Calculated properties

Within r2SCAN + spin-orbit coupling, p-type transport in Ba₂SeO₅ (I4mm, tetragonal) (remark: The holes are so heavy that they may hop rather than move in bands, which the calculation assumes) is found to have a thermopower S with 1e+18 carriers/cm³ at 600 K of 799 uV/K, a thermopower S with 1e+19 carriers/cm³ at 600 K of 601 uV/K, a thermopower S with 1e+20 carriers/cm³ at 600 K of 403 uV/K and a thermopower S with 1e+21 carriers/cm³ at 600 K of 207 uV/K.
P-type transport in double perovskite tricalcium tungstate was studied in HSE06 + spin-orbit coupling (remark: The holes are so heavy that they may hop rather than move in bands, which the calculation assumes), where its thermopower S with 1e+18 carriers/cm³ at 600 K equals 835 uV/K, its thermopower S with 1e+19 carriers/cm³ at 600 K equals 636 uV/K, its thermopower S with 1e+20 carriers/cm³ at 600 K equals 438 uV/K and its thermopower S with 1e+21 carriers/cm³ at 600 K equals 238 uV/K.